DFT results

compound & symmetry & system & functional & result \\
\hline
Cs$_{2}$TlPO$_{4}$ & Imm2 & - & DFT-PBEsol & electron effective mass m* 0.88 m₀ \\
CdAl2O4 & Pnma & - & DFT-r2SCAN & electron effective mass m* 0.34 m₀ \\
InGaPBi & Cc & - & MACE-MPA-0 (machine-learned potential) & G$_{H}$ 19.86 GPa; E$_{Hill}$ 52.50 GPa; Poisson's ratio ν$_{H}$ in the Hill approximation 0.322; longitudinal sound speed in the polycrystalline material 3.530 km/s; polycrystalline transverse sound velocity 1.809 km/s; elastic Debye temperature θ$_{D}$ 196.3 K \\
CaPdAgGa & R3m & on the lattice of CaPdCuGa & DFT-HSE06 & D(E) averaged from about 0.2 eV below to about 0.2 eV above E$_{F}$ 0.399 states/eV per atom; average electron speed at the Fermi level 8.460 10⁵ m/s \\